Relaxed structures from a DFT study of the ligand transfer F* + AlCl(CH3)2 → CH3* + AlFCl(CH3), which hands CH3 to a top Ga atom (originally bonded to 5 F) on GaF3(01-12) at its fivefold site

They can include metastable forms and reference structures, such as a clean host or a free molecule. Learned potentials proposed many of the starting structures, and made any amorphous part.

A slab (AlC2ClF144Ga48H6), relaxed in r2SCAN+rVV10 with the first 56 atoms held:
202
Lattice="14.2072 0 0 0.9766 14.1736 0 0 0 27.5" pbc="T T F"
F 6.819 0.623 6
F 13.922 0.623 6
F 3.511 4.167 6.001
F 10.614 4.166 6
F 7.306 7.71 6
F 14.411 7.71 6
F 3.999 11.253 6
F 11.103 11.253 6
F 2.131 0.551 7.268
F 9.235 0.551 7.268
F 4.355 1.89 7.332
F 11.459 1.89 7.331
F 5.927 4.095 7.269
F 13.031 4.095 7.268
F 1.047 5.433 7.332
F 8.151 5.433 7.331
F 2.62 7.638 7.269
F 9.723 7.638 7.268
F 4.843 8.977 7.332
F 11.947 8.977 7.331
F 6.415 11.182 7.269
F 13.519 11.181 7.269
F 1.536 12.52 7.332
F 8.639 12.52 7.331
Ga 0.254 0.226 7.605
Ga 7.357 0.226 7.605
Ga 4.05 3.77 7.606
Ga 11.153 3.77 7.605
Ga 0.742 7.313 7.606
Ga 7.846 7.313 7.605
Ga 4.538 10.857 7.605
Ga 11.642 10.857 7.605
Ga 3.792 0.278 8.02
Ga 10.896 0.278 8.02
Ga 0.484 3.821 8.02
Ga 7.588 3.821 8.02
Ga 4.28 7.365 8.02
Ga 11.384 7.365 8.02
Ga 0.973 10.908 8.02
Ga 8.076 10.908 8.02
F 7.137 2.047 8.249
F 14.241 2.047 8.249
F 2.252 3.317 8.225
F 9.355 3.317 8.225
F 3.829 5.591 8.25
F 10.933 5.591 8.249
F 6.048 6.86 8.226
F 13.151 6.86 8.225
F 7.626 9.134 8.249
F 14.729 9.134 8.25
F 2.74 10.403 8.225
F 9.844 10.403 8.225
F 4.318 12.678 8.249
F 11.421 12.678 8.249
F 6.536 13.947 8.225
F 13.639 13.947 8.225
F 4.574 3.445 9.464
F 11.668 3.431 9.454
F 1.215 7.041 9.539
F 8.379 6.995 9.466
F 5.075 10.54 9.46
F 12.134 10.556 9.507
F 1.752 14.062 9.457
F 8.852 14.084 9.468
F 3.411 0.881 9.708
F 10.51 0.868 9.709
F 7.21 4.434 9.706
F 14.313 4.405 9.709
F 3.935 7.971 9.711
F 10.988 8.022 9.675
F 7.724 11.519 9.712
F 14.789 11.5 9.704
F 12.862 0.876 10.843
F 9.559 4.437 10.847
F 11.898 5.78 10.796
F 2.954 11.515 10.812
F 5.761 0.896 10.853
F 1.003 2.222 10.857
F 8.111 2.255 10.872
F 2.459 4.414 10.857
F 4.841 5.782 10.86
F 6.285 7.995 10.875
F 13.387 7.988 10.94
F 8.617 9.344 10.875
F 10.067 11.527 10.934
F 5.297 12.88 10.873
F 12.391 12.864 10.929
F 1.511 9.299 10.965
Ga 0.459 0.454 11.203
Ga 7.563 0.48 11.218
Ga 4.264 4.021 11.213
Ga 11.363 4.007 11.199
Ga 8.077 7.567 11.218
Ga 4.75 11.1 11.211
Ga 11.866 11.088 11.302
Ga 0.975 7.535 11.406
Ga 11.625 7.559 11.372
Ga 1.213 11.091 11.444
Ga 4.018 0.479 11.476
Ga 11.117 0.475 11.475
Ga 0.715 3.993 11.476
Ga 7.816 4.03 11.471
Ga 4.532 7.558 11.48
Ga 8.308 11.119 11.488
F 2.21 0.051 11.823
F 9.305 0.066 11.835
F 3.736 2.307 11.836
F 10.815 2.306 11.823
F 6.015 3.607 11.832
F 13.097 3.578 11.807
F 14.594 5.794 11.844
F 7.542 5.862 11.842
F 2.757 7.073 11.824
F 9.834 7.145 11.814
F 4.231 9.392 11.828
F 6.501 10.696 11.824
F 13.627 10.658 11.837
F 0.917 12.92 11.825
F 8.003 12.949 11.842
F 11.323 9.352 11.863
F 7.181 1.135 12.984
F 14.278 1.063 12.978
F 3.898 4.656 12.982
F 10.983 4.656 12.966
F 7.826 8.22 13.013
F 4.372 11.759 12.977
F 12.128 7.08 13.112
F 11.562 11.643 13.106
F 4.558 0.148 13.236
F 11.662 0.16 13.223
F 1.234 3.567 13.213
F 8.355 3.696 13.233
F 5.158 7.221 13.201
F 0.694 8.01 13.227
F 1.833 10.819 13.169
F 8.833 10.793 13.247
F 1.514 5.864 14.344
F 3.077 8.181 14.327
F 2.451 1.014 14.419
F 9.552 1.101 14.419
F 11.977 2.447 14.417
F 13.345 4.604 14.387
F 8.699 6.022 14.419
F 5.381 9.585 14.41
F 6.748 11.721 14.433
F 13.886 11.74 14.395
F 4.833 2.466 14.481
F 6.269 4.577 14.479
F 12.307 9.45 14.494
F 9.115 13.126 14.504
Ga 11.578 4.231 14.647
F 2.018 13.074 14.614
Ga 0.647 0.721 14.671
Ga 7.757 0.748 14.675
Ga 4.451 4.271 14.68
Ga 8.26 7.785 14.729
Ga 4.948 11.349 14.666
Ga 11.94 7.656 14.837
Ga 12.104 11.321 14.881
Ga 4.767 7.819 15.039
F 10.134 8.09 14.964
Ga 1.443 11.283 14.969
Ga 4.254 0.701 15.083
Ga 11.35 0.722 15.058
Ga 0.965 4.233 15.053
Ga 8.081 4.255 15.074
Ga 8.533 11.356 15.091
Ga 1.377 7.661 15.151
F 0.885 9.587 15.31
F 6.114 0.303 15.384
F 13.213 0.256 15.383
F 0.501 2.374 15.426
F 2.826 3.802 15.404
F 9.942 3.803 15.352
F 11.395 5.929 15.435
F 4.319 5.957 15.411
F 6.624 7.307 15.358
F 8.081 9.476 15.417
F 3.282 10.919 15.39
F 10.353 10.907 15.387
F 4.786 13.016 15.434
F 11.828 13.103 15.387
F 7.615 2.419 15.456
F 13.53 7.4 15.564
F 12.721 10.961 16.638
F 3.856 1.24 16.69
F 11.029 1.352 16.655
F 0.467 4.676 16.665
F 7.811 4.896 16.67
F 4.602 8.46 16.654
F 1.023 11.816 16.731
F 8.134 11.866 16.708
C 1.831 7.329 17.004
H 2.515 6.487 17.083
H 2.302 8.219 17.413
H 0.92 7.099 17.547
Al 13.885 11.503 17.886
H 13.107 13.944 18.058
C 13.382 13.142 18.744
Cl 14.346 9.752 18.943
H 12.532 12.984 19.413
H 14.204 13.509 19.366

A slab (AlC2ClF144Ga48H6), relaxed in r2SCAN+rVV10 with the first 56 atoms held:
202
Lattice="14.2072 0 0 0.9766 14.1736 0 0 0 27.5" pbc="T T F"
F 6.819 0.623 6
F 13.922 0.623 6
F 3.511 4.167 6.001
F 10.614 4.166 6
F 7.306 7.71 6
F 14.411 7.71 6
F 3.999 11.253 6
F 11.103 11.253 6
F 2.131 0.551 7.268
F 9.235 0.551 7.268
F 4.355 1.89 7.332
F 11.459 1.89 7.331
F 5.927 4.095 7.269
F 13.031 4.095 7.268
F 1.047 5.433 7.332
F 8.151 5.433 7.331
F 2.62 7.638 7.269
F 9.723 7.638 7.268
F 4.843 8.977 7.332
F 11.947 8.977 7.331
F 6.415 11.182 7.269
F 13.519 11.181 7.269
F 1.536 12.52 7.332
F 8.639 12.52 7.331
Ga 0.254 0.226 7.605
Ga 7.357 0.226 7.605
Ga 4.05 3.77 7.606
Ga 11.153 3.77 7.605
Ga 0.742 7.313 7.606
Ga 7.846 7.313 7.605
Ga 4.538 10.857 7.605
Ga 11.642 10.857 7.605
Ga 3.792 0.278 8.02
Ga 10.896 0.278 8.02
Ga 0.484 3.821 8.02
Ga 7.588 3.821 8.02
Ga 4.28 7.365 8.02
Ga 11.384 7.365 8.02
Ga 0.973 10.908 8.02
Ga 8.076 10.908 8.02
F 7.137 2.047 8.249
F 14.241 2.047 8.249
F 2.252 3.317 8.225
F 9.355 3.317 8.225
F 3.829 5.591 8.25
F 10.933 5.591 8.249
F 6.048 6.86 8.226
F 13.151 6.86 8.225
F 7.626 9.134 8.249
F 14.729 9.134 8.25
F 2.74 10.403 8.225
F 9.844 10.403 8.225
F 4.318 12.678 8.249
F 11.421 12.678 8.249
F 6.536 13.947 8.225
F 13.639 13.947 8.225
F 4.583 3.443 9.461
F 11.666 3.438 9.46
F 1.213 7.042 9.538
F 8.38 6.995 9.469
F 5.071 10.532 9.459
F 12.15 10.529 9.472
F 1.724 14.094 9.491
F 8.863 14.081 9.463
F 3.407 0.908 9.692
F 10.528 0.877 9.713
F 7.214 4.435 9.707
F 14.311 4.398 9.71
F 3.936 7.966 9.713
F 10.98 8.025 9.675
F 7.706 11.518 9.708
F 14.794 11.475 9.715
F 5.777 0.9 10.821
F 2.467 4.41 10.847
F 11.892 5.789 10.812
F 2.949 11.505 10.83
F 5.312 12.871 10.837
F 12.87 0.898 10.92
F 1.009 2.219 10.893
F 8.118 2.257 10.875
F 9.561 4.442 10.855
F 4.845 5.777 10.868
F 6.284 7.99 10.878
F 13.377 7.994 10.931
F 8.614 9.344 10.879
F 10.048 11.513 10.866
F 12.382 12.873 10.891
F 1.496 9.298 10.974
Ga 7.57 0.481 11.21
Ga 4.266 4.015 11.208
Ga 11.366 4.008 11.208
Ga 8.074 7.566 11.218
Ga 4.744 11.099 11.207
Ga 11.855 11.096 11.223
Ga 0.471 0.453 11.287
Ga 4.028 0.472 11.427
Ga 0.971 7.536 11.407
Ga 11.621 7.571 11.371
Ga 11.124 0.481 11.488
Ga 0.718 3.993 11.476
Ga 7.819 4.032 11.471
Ga 4.528 7.554 11.485
Ga 1.205 11.088 11.48
Ga 8.301 11.12 11.48
F 2.25 0.018 11.805
F 9.306 0.066 11.83
F 3.763 2.296 11.841
F 10.807 2.311 11.838
F 6.02 3.606 11.834
F 13.096 3.588 11.822
F 14.589 5.796 11.833
F 7.548 5.862 11.85
F 2.756 7.068 11.824
F 9.833 7.158 11.822
F 4.236 9.387 11.832
F 6.501 10.698 11.828
F 13.585 10.676 11.834
F 15.094 12.91 11.815
F 8.013 12.95 11.839
F 11.322 9.374 11.861
F 7.19 1.132 12.989
F 3.898 4.638 12.986
F 10.982 4.669 12.975
F 7.82 8.225 13.014
F 11.429 11.698 12.999
F 4.395 11.761 12.969
F 0.182 1.016 13.075
F 12.129 7.142 13.127
F 4.65 0.131 13.161
F 11.614 0.114 13.245
F 1.265 3.628 13.205
F 8.354 3.695 13.238
F 5.158 7.207 13.206
F 0.678 7.992 13.219
F 1.78 10.789 13.201
F 8.818 10.803 13.255
F 3.079 8.173 14.325
F 2.547 1.083 14.365
F 11.944 2.442 14.43
F 13.328 4.633 14.415
F 1.521 5.884 14.391
F 8.696 6.022 14.431
F 5.405 9.571 14.39
F 13.784 11.675 14.374
F 2.033 13.03 14.377
F 9.561 1.054 14.463
F 6.26 4.574 14.47
F 6.728 11.723 14.494
F 9.089 13.117 14.503
F 4.854 2.463 14.579
Ga 7.765 0.745 14.679
Ga 11.568 4.223 14.653
Ga 4.442 4.296 14.687
Ga 8.253 7.787 14.726
F 12.304 9.502 14.698
Ga 4.922 11.331 14.669
Ga 12.022 11.379 14.692
Ga 0.737 0.635 14.852
Ga 4.277 0.678 14.949
Ga 11.932 7.653 14.864
F 10.129 8.107 14.936
Ga 0.955 4.236 15.049
Ga 4.768 7.832 15.037
Ga 1.424 11.325 15.048
Ga 11.386 0.694 15.099
Ga 8.075 4.255 15.073
Ga 8.515 11.351 15.104
Ga 1.382 7.701 15.168
F 13.188 0.224 15.344
F 0.471 2.418 15.326
F 0.873 9.574 15.261
F 6.093 0.317 15.394
F 2.843 3.796 15.43
F 9.928 3.808 15.366
F 11.365 5.933 15.44
F 4.32 5.969 15.431
F 6.628 7.309 15.367
F 8.091 9.479 15.429
F 3.312 10.89 15.395
F 10.376 10.928 15.4
F 4.764 13.065 15.357
F 7.61 2.412 15.456
F 11.848 13.033 15.474
F 13.517 7.388 15.587
F 1.384 0.307 16.602
F 1.013 11.92 16.636
F 3.864 1.156 16.708
F 11.007 1.312 16.684
F 0.52 4.673 16.687
F 7.773 4.875 16.672
F 4.608 8.462 16.655
F 8.202 11.877 16.732
C 1.804 7.408 17.039
H 2.521 6.6 17.159
H 2.228 8.327 17.438
H 0.89 7.145 17.565
Al 2.573 0.628 17.873
H 1.712 2.968 18.349
Cl 4.208 12.94 18.588
C 2.064 2.129 18.955
H 1.253 1.86 19.637
H 2.892 2.485 19.571

A slab (CF143Ga48H3), relaxed in r2SCAN+rVV10 with the first 56 atoms held:
195
Lattice="14.2072 0 0 0.9766 14.1736 0 0 0 27.5" pbc="T T F"
F 6.819 0.623 6
F 13.922 0.623 6
F 3.511 4.167 6.001
F 10.614 4.166 6
F 7.306 7.71 6
F 14.411 7.71 6
F 3.999 11.253 6
F 11.103 11.253 6
F 2.131 0.551 7.268
F 9.235 0.551 7.268
F 4.355 1.89 7.332
F 11.459 1.89 7.331
F 5.927 4.095 7.269
F 13.031 4.095 7.268
F 1.047 5.433 7.332
F 8.151 5.433 7.331
F 2.62 7.638 7.269
F 9.723 7.638 7.268
F 4.843 8.977 7.332
F 11.947 8.977 7.331
F 6.415 11.182 7.269
F 13.519 11.181 7.269
F 1.536 12.52 7.332
F 8.639 12.52 7.331
Ga 0.254 0.226 7.605
Ga 7.357 0.226 7.605
Ga 4.05 3.77 7.606
Ga 11.153 3.77 7.605
Ga 0.742 7.313 7.606
Ga 7.846 7.313 7.605
Ga 4.538 10.857 7.605
Ga 11.642 10.857 7.605
Ga 3.792 0.278 8.02
Ga 10.896 0.278 8.02
Ga 0.484 3.821 8.02
Ga 7.588 3.821 8.02
Ga 4.28 7.365 8.02
Ga 11.384 7.365 8.02
Ga 0.973 10.908 8.02
Ga 8.076 10.908 8.02
F 7.137 2.047 8.249
F 14.241 2.047 8.249
F 2.252 3.317 8.225
F 9.355 3.317 8.225
F 3.829 5.591 8.25
F 10.933 5.591 8.249
F 6.048 6.86 8.226
F 13.151 6.86 8.225
F 7.626 9.134 8.249
F 14.729 9.134 8.25
F 2.74 10.403 8.225
F 9.844 10.403 8.225
F 4.318 12.678 8.249
F 11.421 12.678 8.249
F 6.536 13.947 8.225
F 13.639 13.947 8.225
F 4.578 3.445 9.463
F 11.668 3.435 9.457
F 1.214 7.048 9.543
F 8.383 6.994 9.467
F 5.068 10.539 9.463
F 12.156 10.529 9.473
F 1.748 14.068 9.459
F 8.854 14.081 9.467
F 3.418 0.88 9.709
F 10.513 0.875 9.71
F 7.217 4.433 9.708
F 14.314 4.407 9.709
F 3.937 7.969 9.713
F 10.986 8.027 9.676
F 7.709 11.516 9.709
F 14.796 11.478 9.717
F 11.898 5.787 10.81
F 2.947 11.512 10.837
F 5.768 0.891 10.859
F 12.859 0.886 10.853
F 1.008 2.227 10.851
F 8.118 2.252 10.872
F 2.464 4.418 10.856
F 9.565 4.436 10.854
F 4.847 5.779 10.86
F 6.287 7.991 10.873
F 13.382 7.996 10.937
F 8.619 9.34 10.874
F 10.053 11.511 10.865
F 5.299 12.877 10.872
F 12.386 12.871 10.888
F 1.496 9.307 10.995
Ga 0.462 0.462 11.209
Ga 7.568 0.477 11.217
Ga 4.268 4.018 11.213
Ga 11.369 4.007 11.204
Ga 8.076 7.563 11.217
Ga 4.745 11.098 11.214
Ga 11.856 11.094 11.223
Ga 0.975 7.537 11.413
Ga 11.625 7.568 11.372
Ga 4.021 0.475 11.479
Ga 11.123 0.477 11.48
Ga 0.721 3.995 11.476
Ga 7.82 4.026 11.472
Ga 4.533 7.553 11.482
Ga 1.205 11.099 11.486
Ga 8.305 11.114 11.479
F 2.213 0.051 11.824
F 9.312 0.059 11.83
F 3.741 2.305 11.835
F 10.82 2.305 11.838
F 6.021 3.603 11.831
F 13.101 3.58 11.811
F 14.591 5.794 11.842
F 7.551 5.859 11.845
F 2.758 7.07 11.824
F 9.838 7.155 11.82
F 4.235 9.386 11.832
F 6.504 10.69 11.825
F 13.59 10.69 11.845
F 0.893 12.934 11.812
F 8.018 12.941 11.844
F 11.33 9.373 11.864
F 0.081 1.088 12.974
F 7.205 1.126 12.988
F 3.906 4.652 12.983
F 10.997 4.66 12.974
F 7.826 8.22 13.011
F 11.445 11.703 13.002
F 4.384 11.752 12.975
F 12.135 7.135 13.126
F 4.572 0.146 13.234
F 11.638 0.115 13.238
F 1.243 3.584 13.213
F 8.366 3.691 13.233
F 5.167 7.213 13.2
F 0.683 7.995 13.227
F 1.77 10.841 13.221
F 8.848 10.789 13.244
F 3.082 8.16 14.327
F 2.476 1.032 14.437
F 11.966 2.424 14.428
F 13.345 4.59 14.408
F 1.506 5.872 14.381
F 8.711 6.017 14.417
F 5.407 9.568 14.415
F 6.751 11.711 14.434
F 13.795 11.675 14.424
F 9.573 1.049 14.459
F 4.854 2.461 14.477
F 6.28 4.576 14.477
F 2.032 13.081 14.46
F 9.131 13.102 14.498
Ga 0.67 0.694 14.663
Ga 7.771 0.733 14.682
Ga 11.581 4.21 14.652
Ga 4.459 4.261 14.68
Ga 8.26 7.775 14.723
F 12.31 9.497 14.682
Ga 4.944 11.336 14.668
Ga 12.024 11.371 14.696
Ga 11.938 7.646 14.862
F 10.14 8.097 14.945
Ga 4.773 7.811 15.038
Ga 4.267 0.694 15.088
Ga 11.382 0.69 15.094
Ga 0.974 4.221 15.064
Ga 8.085 4.247 15.073
Ga 1.438 11.313 15.08
Ga 8.519 11.35 15.086
Ga 1.388 7.684 15.169
F 0.884 9.567 15.284
F 13.223 0.239 15.357
F 6.133 0.28 15.38
F 0.505 2.359 15.409
F 2.836 3.791 15.404
F 9.945 3.791 15.358
F 4.326 5.947 15.412
F 11.386 5.92 15.435
F 6.635 7.301 15.366
F 8.104 9.471 15.414
F 3.314 10.879 15.378
F 10.384 10.926 15.413
F 4.797 13.014 15.426
F 7.628 2.409 15.45
F 11.866 13.034 15.471
F 13.522 7.391 15.589
F 3.918 1.249 16.7
F 11.036 1.302 16.687
F 0.485 4.66 16.681
F 7.823 4.894 16.668
F 4.603 8.429 16.66
F 1.079 11.95 16.665
F 8.167 11.852 16.714
C 1.808 7.377 17.038
H 2.507 6.552 17.151
H 2.254 8.284 17.44
H 0.89 7.13 17.566
